DFT results

[transition-state theory on rev-vdW-DF2//r2SCAN+rVV10] bare HfO₂(1̄11) in the monoclinic phase, reaction TaCl5 → TaCl4* + Cl* (dissociative adsorption), 1.31 nm² surface cell (remark: r2SCAN+rVV10 missed its lab check on barriers): log10 of the rate constant of crossing the barrier in s⁻¹ (from the adsorbed state, 100 °C) = 5.8, log10 of the rate constant of crossing the barrier in s⁻¹ (from the adsorbed state, 200 °C) = 7.2, log10 of the rate constant of crossing the barrier in s⁻¹ (from the adsorbed state, 300 °C) = 8.1, log10 of the rate constant of crossing the barrier in s⁻¹ (from the adsorbed state, 400 °C) = 8.8
[hybrid DFT (HSE06)] adjacent Fe_W–O_Se complex in free-standing monolayer 2H-WSe₂ (remark: a hybrid suits the metal reservoir poorly; a lower bound, as the guest's own compounds aren't counted; not checked against measurements): formation energy when neutral (W-rich, with Fe from bcc Fe and O from O2 gas) = 0.17 eV, formation energy when neutral (Se-rich, with Fe from bcc Fe and O from O2 gas) = -0.80 eV
[transition-state theory with Eckart tunneling on PW6B95-D3(BJ)//ωB97X-D3(BJ)] gas-phase formation of Ge(NH₂)₄ and HCl from GeCl(NH₂)₃ and NH₃ by protonolysis (remark: the same calculation in ωB97M-V missed its lab check on rates): log10 of the rate constant in cm³ molecule⁻¹ s⁻¹ (100 °C, high-pressure limit) = -20.0, log10 of the rate constant in cm³ molecule⁻¹ s⁻¹ (200 °C, high-pressure limit) = -18.0, log10 of the rate constant in cm³ molecule⁻¹ s⁻¹ (300 °C, high-pressure limit) = -17.0, log10 of the rate constant in cm³ molecule⁻¹ s⁻¹ (400 °C, high-pressure limit) = -16.4
[DFT (r2SCAN)] a-InGaZnO (In:Ga:Zn = 10:1:1), O atom (bonded to 3 In and 1 Zn at 2.05 to 2.40 Å), quenched structure 6, no defects (remark: such values missed their lab check; a learned potential made the glass): quadrupole coupling C_Q of ¹⁷O = -2.57 MHz, field-gradient asymmetry η = 0.75